Calculated properties

WTa [Cmme], (010) facet, d_slab = 6.9 Å by PBEsol -> surface formation energy 3.16 J/m^2
In8TeSeS6 [Cm] by r²SCAN+D3(BJ)-ATM -> effective mass of electrons 0.45 m0
pyrite-type IrTe2, neutral Te-on-Ir antisite, 24-atom supercell by PBE -> near-Fermi-level density of states (DOS, window half-width ≈ 0.4 eV) 0.595 states/eV per atom
r-BN [R3m], free-standing 2D crystal, 4 layers thick by rev-vdW-DF2 -> average nearest-neighbour interatomic distance 1.451 angstrom, vertical distance between the top and bottom atoms 9.806 angstrom, mean interlayer spacing ⟨d⟩ 3.268 angstrom